Computed values

crystal; case; theory; remark; result
ligand redistribution VCl4(g) + SiH2Cl2(g) → VHCl3(g) + SiHCl3(g); -; transition-state theory with Eckart tunneling on r2SCAN-D4//ωB97X-D3(BJ); not checked against measurements; "log10 of the rate constant in cm³ molecule⁻¹ s⁻¹ (100 °C, high-pressure limit) -27.4; log10 of the rate constant in cm³ molecule⁻¹ s⁻¹ (200 °C, high-pressure limit) -24.7; log10 of the rate constant in cm³ molecule⁻¹ s⁻¹ (300 °C, high-pressure limit) -22.9; log10 of the rate constant in cm³ molecule⁻¹ s⁻¹ (400 °C, high-pressure limit) -21.6"
ligand redistribution SiH3I(g) + AlH3(g) → SiH4(g) + AlH2I(g); -; transition-state theory with Eckart tunneling on PW6B95-D3(BJ)//ωB97X-D3(BJ); not checked against measurements; "log10 of the rate constant in cm³ molecule⁻¹ s⁻¹ (100 °C, high-pressure limit) -12.5; log10 of the rate constant in cm³ molecule⁻¹ s⁻¹ (200 °C, high-pressure limit) -12.5; log10 of the rate constant in cm³ molecule⁻¹ s⁻¹ (300 °C, high-pressure limit) -12.5; log10 of the rate constant in cm³ molecule⁻¹ s⁻¹ (400 °C, high-pressure limit) -12.4"
the gas-phase ligand exchange WOF4 + BCl3 → WOClF3 + BCl2F; -; transition-state theory with Eckart tunneling on ωB97M-V//ωB97X-D3(BJ); not checked against measurements; "log10 of the rate constant in cm³ molecule⁻¹ s⁻¹ (100 °C, high-pressure limit) -17.1; log10 of the rate constant in cm³ molecule⁻¹ s⁻¹ (200 °C, high-pressure limit) -16.5; log10 of the rate constant in cm³ molecule⁻¹ s⁻¹ (300 °C, high-pressure limit) -16.2; log10 of the rate constant in cm³ molecule⁻¹ s⁻¹ (400 °C, high-pressure limit) -15.9"
gas-phase ligand exchange via proton transfer Ga(CH3)3 + HN(CH3)2 → Ga(N(CH3)2)(CH3)2 + CH4; -; transition-state theory with Eckart tunneling on PBE0-D3(BJ)//ωB97X-D3(BJ); the same calculation in ωB97M-V missed its lab check on rates; "log10 of the rate constant in cm³ molecule⁻¹ s⁻¹ (100 °C, high-pressure limit) -20.7; log10 of the rate constant in cm³ molecule⁻¹ s⁻¹ (200 °C, high-pressure limit) -19.5; log10 of the rate constant in cm³ molecule⁻¹ s⁻¹ (300 °C, high-pressure limit) -18.7; log10 of the rate constant in cm³ molecule⁻¹ s⁻¹ (400 °C, high-pressure limit) -18.0"
gas-phase oxidative addition Ru(acac)2(CO) + CH3CH2I → Ru(C2H5)(acac)2I(CO); acac: acetylacetonate; transition-state theory with Eckart tunneling on ωB97M-V//ωB97X-D3(BJ); "this method missed its lab check on rates; part of the path wasn't followed, so the barrier may be higher; may be far slower at low pressure; backside and radical paths weren't searched"; "log10 of the rate constant in cm³ molecule⁻¹ s⁻¹ (100 °C, high-pressure limit) -28.1; log10 of the rate constant in cm³ molecule⁻¹ s⁻¹ (200 °C, high-pressure limit) -25.4; log10 of the rate constant in cm³ molecule⁻¹ s⁻¹ (300 °C, high-pressure limit) -23.7; log10 of the rate constant in cm³ molecule⁻¹ s⁻¹ (400 °C, high-pressure limit) -22.4"
gas-phase proton-transfer reaction VOCl3 + H2O2 → VO(OOH)Cl2 + HCl; -; transition-state theory with Eckart tunneling on CCSD(T)//ωB97X-D3(BJ); "the same calculation in ωB97M-V missed its lab check on rates; its basis overbinds saddles with such heavy atoms, so the barrier is probably too low"; "log10 of the rate constant in cm³ molecule⁻¹ s⁻¹ (100 °C, high-pressure limit) -21.1; log10 of the rate constant in cm³ molecule⁻¹ s⁻¹ (200 °C, high-pressure limit) -19.7; log10 of the rate constant in cm³ molecule⁻¹ s⁻¹ (300 °C, high-pressure limit) -18.7; log10 of the rate constant in cm³ molecule⁻¹ s⁻¹ (400 °C, high-pressure limit) -18.0"
gas-phase protolysis Mo(CH2CHCH2)Cp(CO)2 + HN(CH3)2 → Mo(N(CH3)2)Cp(CO)2 + CH3CHCH2; -; transition-state theory with Eckart tunneling on ωB97M-V//ωB97X-D3(BJ); this method missed its lab check on rates; "log10 of the rate constant in cm³ molecule⁻¹ s⁻¹ (100 °C, high-pressure limit) -30.8; log10 of the rate constant in cm³ molecule⁻¹ s⁻¹ (200 °C, high-pressure limit) -27.6; log10 of the rate constant in cm³ molecule⁻¹ s⁻¹ (300 °C, high-pressure limit) -25.4; log10 of the rate constant in cm³ molecule⁻¹ s⁻¹ (400 °C, high-pressure limit) -23.8"
gas-phase reaction Hf(CH3O)(MeCp)2(CH3) + cyclo[CH2SiH2CH2SiH2] → Hf(CH2SiH2CH2SiH2(cyclo[CHCHCHCHC(CH3)]))(CH3O)(MeCp)(CH3); "second reactant: a molecular model of a carbosilane ring of two Si; surface modeled: a low-k organosilicate"; transition-state theory with Eckart tunneling on PW6B95-D3(BJ)//ωB97X-D3(BJ); "not checked against measurements; another of the model's groups binds in the highest saddle, which may lie too low"; "log10 of the rate constant in cm³ molecule⁻¹ s⁻¹ (100 °C, high-pressure limit) -42.5; log10 of the rate constant in cm³ molecule⁻¹ s⁻¹ (200 °C, high-pressure limit) -36.9; log10 of the rate constant in cm³ molecule⁻¹ s⁻¹ (300 °C, high-pressure limit) -33.2; log10 of the rate constant in cm³ molecule⁻¹ s⁻¹ (400 °C, high-pressure limit) -30.6"
gas-phase protolysis MoH2(EtCp)2 + CH3OH → MoH2(CH3O)(EtCp) + EtCpH; EtCpH: 1-ethylcyclopentadiene; transition-state theory with Eckart tunneling on ωB97M-V//ωB97X-D3(BJ); "this method missed its lab check on rates; part of the path wasn't followed, so the barrier may be higher"; "log10 of the rate constant in cm³ molecule⁻¹ s⁻¹ (100 °C, high-pressure limit) -38.5; log10 of the rate constant in cm³ molecule⁻¹ s⁻¹ (200 °C, high-pressure limit) -33.7; log10 of the rate constant in cm³ molecule⁻¹ s⁻¹ (300 °C, high-pressure limit) -30.5; log10 of the rate constant in cm³ molecule⁻¹ s⁻¹ (400 °C, high-pressure limit) -28.2"
gas-phase protolysis Ni(CH2CHCH2)Cp + CH3CH2OH → Ni(CH3CH2O)Cp + CH3CHCH2; -; transition-state theory with Eckart tunneling on PW6B95-D3(BJ)//ωB97X-D3(BJ); "the same calculation in ωB97M-V missed its lab check on rates; needs a change of spin, so may be far slower; another path, which needs no crossing of spins, may set the rate"; "log10 of the rate constant in cm³ molecule⁻¹ s⁻¹ (100 °C, triplet path, high-pressure limit) -22.0; log10 of the rate constant in cm³ molecule⁻¹ s⁻¹ (200 °C, triplet path, high-pressure limit) -20.4; log10 of the rate constant in cm³ molecule⁻¹ s⁻¹ (300 °C, triplet path, high-pressure limit) -19.4; log10 of the rate constant in cm³ molecule⁻¹ s⁻¹ (400 °C, triplet path, high-pressure limit) -18.5"
gas-phase protolysis Ni(CH2CHCH2)Cp + H2O2 → Ni(OOH)Cp + CH3CHCH2; -; transition-state theory with Eckart tunneling on ωB97M-V//ωB97X-D3(BJ); "this method missed its lab check on rates; needs a change of spin, so may be far slower; another path, which needs no crossing of spins, may set the rate"; "log10 of the rate constant in cm³ molecule⁻¹ s⁻¹ (100 °C, triplet path, high-pressure limit) -21.3; log10 of the rate constant in cm³ molecule⁻¹ s⁻¹ (200 °C, triplet path, high-pressure limit) -19.6; log10 of the rate constant in cm³ molecule⁻¹ s⁻¹ (300 °C, triplet path, high-pressure limit) -18.4; log10 of the rate constant in cm³ molecule⁻¹ s⁻¹ (400 °C, triplet path, high-pressure limit) -17.5"
the gas-phase abstraction Al(C2H5)3 + H → Al(CH3CH)(C2H5)2 + H2; -; transition-state theory with Eckart tunneling on ωB97M-V//ωB97X-D3(BJ); -; "log10 of the rate constant in cm³ molecule⁻¹ s⁻¹ (100 °C, high-pressure limit) -12.7; log10 of the rate constant in cm³ molecule⁻¹ s⁻¹ (200 °C, high-pressure limit) -12.2; log10 of the rate constant in cm³ molecule⁻¹ s⁻¹ (300 °C, high-pressure limit) -11.8; log10 of the rate constant in cm³ molecule⁻¹ s⁻¹ (400 °C, high-pressure limit) -11.5"
gas-phase abstraction pathway from MoCl4 + GeH3 to MoCl3 + GeH3Cl; -; transition-state theory with Eckart tunneling on CCSD(T)//ωB97X-D3(BJ); "not checked against measurements; overstated, as the saddle lies below the reactants; its basis overbinds saddles with such heavy atoms, so the barrier is probably too low"; "log10 of the rate constant in cm³ molecule⁻¹ s⁻¹ (100 °C, high-pressure limit) -11.0; log10 of the rate constant in cm³ molecule⁻¹ s⁻¹ (200 °C, high-pressure limit) -11.6; log10 of the rate constant in cm³ molecule⁻¹ s⁻¹ (300 °C, high-pressure limit) -12.0; log10 of the rate constant in cm³ molecule⁻¹ s⁻¹ (400 °C, high-pressure limit) -12.2"
Al(CH3CH(CH3)O)(CH3)I(g) + HI(g) → Al(CH3CH(CH3)O)I2(g) + CH4(g); -; transition-state theory with Eckart tunneling on r2SCAN-D4//ωB97X-D3(BJ); the same calculation in ωB97M-V missed its lab check on rates; "log10 of the rate constant in cm³ molecule⁻¹ s⁻¹ (100 °C, high-pressure limit) -15.8; log10 of the rate constant in cm³ molecule⁻¹ s⁻¹ (200 °C, high-pressure limit) -15.5; log10 of the rate constant in cm³ molecule⁻¹ s⁻¹ (300 °C, high-pressure limit) -15.2; log10 of the rate constant in cm³ molecule⁻¹ s⁻¹ (400 °C, high-pressure limit) -15.0"
gas-phase proton-transfer reaction In(CH3)(OH)2 + H2O → In(OH)3 + CH4; -; transition-state theory with Eckart tunneling on PW6B95-D3(BJ)//ωB97X-D3(BJ); the same calculation in ωB97M-V missed its lab check on rates; "log10 of the rate constant in cm³ molecule⁻¹ s⁻¹ (100 °C, high-pressure limit) -24.6; log10 of the rate constant in cm³ molecule⁻¹ s⁻¹ (200 °C, high-pressure limit) -22.3; log10 of the rate constant in cm³ molecule⁻¹ s⁻¹ (300 °C, high-pressure limit) -20.8; log10 of the rate constant in cm³ molecule⁻¹ s⁻¹ (400 °C, high-pressure limit) -19.6"
the gas-phase abstraction PtCl2(CO)2 + GeH3 → PtCl(CO)2 + GeH3Cl; -; transition-state theory with Eckart tunneling on ωB97M-V//ωB97X-D3(BJ); "not checked against measurements; overstated, as the saddle lies below the reactants; strong spin-orbit coupling is left out"; "log10 of the rate constant in cm³ molecule⁻¹ s⁻¹ (100 °C, high-pressure limit) -10.2; log10 of the rate constant in cm³ molecule⁻¹ s⁻¹ (200 °C, high-pressure limit) -10.8; log10 of the rate constant in cm³ molecule⁻¹ s⁻¹ (300 °C, high-pressure limit) -11.3; log10 of the rate constant in cm³ molecule⁻¹ s⁻¹ (400 °C, high-pressure limit) -11.6"
ligand redistribution SnH3(CH3)(g) + BH3(g) → SnH4(g) + BH2CH3(g); -; transition-state theory with Eckart tunneling on CCSD(T)//ωB97X-D3(BJ); "not checked against measurements; its basis overbinds saddles with such heavy atoms, so the barrier is probably too low"; "log10 of the rate constant in cm³ molecule⁻¹ s⁻¹ (100 °C, high-pressure limit) -19.2; log10 of the rate constant in cm³ molecule⁻¹ s⁻¹ (200 °C, high-pressure limit) -17.9; log10 of the rate constant in cm³ molecule⁻¹ s⁻¹ (300 °C, high-pressure limit) -17.0; log10 of the rate constant in cm³ molecule⁻¹ s⁻¹ (400 °C, high-pressure limit) -16.4"
gas-phase reaction MoCp2 + SiH3NHSiH3 → MoH(N(SiH3)2)Cp2; "second reactant: a molecular model of an imide bridge; surface modeled: silicon nitride"; transition-state theory with Eckart tunneling on PBE0-D3(BJ)//ωB97X-D3(BJ); "not checked against measurements; needs a change of spin, so may be far slower; another path, which needs no crossing of spins, may set the rate"; "log10 of the rate constant in cm³ molecule⁻¹ s⁻¹ (100 °C, singlet path, high-pressure limit) -22.2; log10 of the rate constant in cm³ molecule⁻¹ s⁻¹ (200 °C, singlet path, high-pressure limit) -20.9; log10 of the rate constant in cm³ molecule⁻¹ s⁻¹ (300 °C, singlet path, high-pressure limit) -20.0; log10 of the rate constant in cm³ molecule⁻¹ s⁻¹ (400 °C, singlet path, high-pressure limit) -19.3"
the gas-phase protolysis ReCl5 + (CH3)2NNH2 → Re(CH3N(CH3)NH)Cl4 + HCl; -; transition-state theory with Eckart tunneling on PW6B95-D3(BJ)//ωB97X-D3(BJ); "the same calculation in ωB97M-V missed its lab check on rates; overstated, as the saddle lies below the reactants; strong spin-orbit coupling is left out"; "log10 of the rate constant in cm³ molecule⁻¹ s⁻¹ (100 °C, high-pressure limit) -9.5; log10 of the rate constant in cm³ molecule⁻¹ s⁻¹ (200 °C, high-pressure limit) -9.8; log10 of the rate constant in cm³ molecule⁻¹ s⁻¹ (300 °C, high-pressure limit) -10.6; log10 of the rate constant in cm³ molecule⁻¹ s⁻¹ (400 °C, high-pressure limit) -11.2"
gas-phase proton-transfer reaction SiCl3CH3 + HCl → SiCl4 + CH4; -; transition-state theory with Eckart tunneling on PBE0-D3(BJ)//ωB97X-D3(BJ); the same calculation in ωB97M-V missed its lab check on rates; "log10 of the rate constant in cm³ molecule⁻¹ s⁻¹ (100 °C, high-pressure limit) -41.3; log10 of the rate constant in cm³ molecule⁻¹ s⁻¹ (200 °C, high-pressure limit) -35.4; log10 of the rate constant in cm³ molecule⁻¹ s⁻¹ (300 °C, high-pressure limit) -31.6; log10 of the rate constant in cm³ molecule⁻¹ s⁻¹ (400 °C, high-pressure limit) -28.8"
gas-phase oxidative addition of CH3CH2I to the Rh amidinate Rh(Me-amd)(CO)2 to give Rh(Me-amd)(C2H5)I(CO)2; Me-amd: N,N'-dimethylacetamidinate; transition-state theory with Eckart tunneling on PW6B95-D3(BJ)//ωB97X-D3(BJ); "the same calculation in ωB97M-V missed its lab check on rates; may be far slower at low pressure; backside and radical paths weren't searched"; "log10 of the rate constant in cm³ molecule⁻¹ s⁻¹ (100 °C, high-pressure limit) -36.7; log10 of the rate constant in cm³ molecule⁻¹ s⁻¹ (200 °C, high-pressure limit) -32.3; log10 of the rate constant in cm³ molecule⁻¹ s⁻¹ (300 °C, high-pressure limit) -29.3; log10 of the rate constant in cm³ molecule⁻¹ s⁻¹ (400 °C, high-pressure limit) -27.2"
ligand redistribution WH2Br3(g) + AlH3(g) → WH3Br2(g) + AlH2Br(g); -; transition-state theory with Eckart tunneling on CCSD(T)//ωB97X-D3(BJ); "not checked against measurements; in ωB97M-V at 300 °C it's limited by collisions, so only an upper bound; overstated, as the saddle lies below the reactants; the pair may be trapped as a complex; strong spin-orbit coupling is left out; its basis overbinds saddles with such heavy atoms, so the barrier is probably too low"; "log10 of the rate constant in cm³ molecule⁻¹ s⁻¹ (100 °C, high-pressure limit) -9.4; log10 of the rate constant in cm³ molecule⁻¹ s⁻¹ (200 °C, high-pressure limit) -9.3; log10 of the rate constant in cm³ molecule⁻¹ s⁻¹ (300 °C, high-pressure limit) -9.3; log10 of the rate constant in cm³ molecule⁻¹ s⁻¹ (400 °C, high-pressure limit) -9.3"
gas-phase proton-transfer reaction MoO2BrF + HF → MoO2F2 + HBr; -; transition-state theory with Eckart tunneling on PW6B95-D3(BJ)//ωB97X-D3(BJ); the same calculation in ωB97M-V missed its lab check on rates; "log10 of the rate constant in cm³ molecule⁻¹ s⁻¹ (100 °C, high-pressure limit) -20.1; log10 of the rate constant in cm³ molecule⁻¹ s⁻¹ (200 °C, high-pressure limit) -18.6; log10 of the rate constant in cm³ molecule⁻¹ s⁻¹ (300 °C, high-pressure limit) -17.6; log10 of the rate constant in cm³ molecule⁻¹ s⁻¹ (400 °C, high-pressure limit) -16.9"
gas-phase proton-transfer reaction In(CH3)(NH2)2 + NH3 → In(NH2)3 + CH4; -; transition-state theory with Eckart tunneling on r2SCAN-D4//ωB97X-D3(BJ); the same calculation in ωB97M-V missed its lab check on rates; "log10 of the rate constant in cm³ molecule⁻¹ s⁻¹ (100 °C, high-pressure limit) -25.0; log10 of the rate constant in cm³ molecule⁻¹ s⁻¹ (200 °C, high-pressure limit) -22.8; log10 of the rate constant in cm³ molecule⁻¹ s⁻¹ (300 °C, high-pressure limit) -21.2; log10 of the rate constant in cm³ molecule⁻¹ s⁻¹ (400 °C, high-pressure limit) -20.0"